DFT results

r²SCAN ΔSCF run on amorphous In-Ga-O with In:Ga = 2:1, O atom (of a hydroxyl; neighbours In at 2.12 Å (which has 6 O), Ga at 2.17 Å (6 O), In at 2.52 Å (4 O); H at 0.972 Å; 0.97 Å from the defect) at interstitial H (charge -1; as a hydroxyl; nearest metals In at 2.5 Å, Ga at 2.7 Å, In at 2.8 Å, In at 2.8 Å and Ga at 2.9 Å) (remark: a learned potential made the glass; it may ionize in a larger cell; metals trap two of the electrons, and in HSE06 such forms are almost never as stable as charge +1; includes a lasting rearrangement of the glass; without the cell's charged background, about 0.2 eV higher per unit of positive charge) finished: O 1s core-level shift (CLS) from the mean O binding energy in the pristine film = 1.23 eV
r²SCAN ΔSCF on HSE06 geometries run on monoclinic-phase (001) HfO2 on top of a-SiO2, O atom (bonded to 1 Si at 1.71 Å and 2 Hf at 2.11 to 2.17 Å; 3.4 Å from the defect's centre; at the interface) at interstitial H (charge +1; 1.5 Å into the amorphous SiO2 from the interface) in a stack (remark: atoms' shifts narrowly missed their lab check; one small model of the interface) finished: O 1s core-level shift relative to the mean binding energy inside the defect-free monoclinic HfO2 = 0.58 eV
PBEsol ΔSCF on r²SCAN geometries run on MgO, V_Mg–Ga_Mg center, charge -1, atom: O with 1 Ga at 1.96 Å and 4 Mg at 2.00 to 2.15 Å, 2.0 Å from the defect (remark: such values missed their lab check) finished: O 1s binding energy shift with respect to the pristine bulk = -0.50 eV
LAK ΔSCF on r²SCAN geometries run on orthorhombic Hf0.5Zr0.5O2 sandwiched between W(001) electrodes, O atom (bonded to 1 Hf at 2.06 Å, 2 Zr at 2.20 to 2.21 Å and 1 La at 2.59 Å; bonded to the added La; 3.7 Å into the orthorhombic Hf0.5Zr0.5O2 from the electrode's outer plane that the polarization points towards) at La on Hf's site (2.4 Å into the orthorhombic Hf0.5Zr0.5O2 from the electrode's outer plane that the polarization points towards) in a stack (remark: atoms' shifts narrowly missed their lab check; one small model of the interface; the shift's zero is unsure by a few tenths of an eV) finished: O 1s CLS referenced to the mean line 3 to 5.5 Å from the electrode in the orthorhombic Hf0.5Zr0.5O2 without the defect = -0.13 eV